- I-covered Si(111) at 10.4 I atoms/nm², starting from the clean (2×2) reconstruction with adatoms and rest atoms, removal of one surface atom as SiI3(g), lateral cell area of 1.53 nm²: HSE06//r²SCAN+rVV10 (remark: not checked against measurements; a rebuilt layer, which a real surface needn't reach; an upper bound) removal energy (at the easiest site found, with any ligands taken from the surface) 0.07 eV
- 4H-SiC(000-1), with one H on each top C atom, after adsorbing 24.4 O per nm², removal of one surface atom as CO2(g), 0.98 nm² cell: r²SCAN+rVV10 (remark: not checked against measurements; a rebuilt layer, which a real surface needn't reach; an upper bound; on the hexagonally stacked one of this polytype's two terraces) removal energy (at the easiest site found, with any ligands taken from the surface) 5.25 eV